Simulation summary

crystal & case & theory & length of the breaking Ru-Cl bond in the transition state [angstrom] & ν$_{imag}$ of the transition state (magnitude, slab frozen) [cm^-1] & net Bader charge of the adsorbate at the transition state [e] & ΔE$_{ZPE}$‡ for the forward reaction [eV] \\
\hline
RuCl₄* → RuCl₃* + Cl* on Ru(0001) precovered with 11.8 H/nm² & 1.02 nm² surface supercell & rev-vdW-DF2 & 3.06 & 80 & -0.97 & -0.02 \\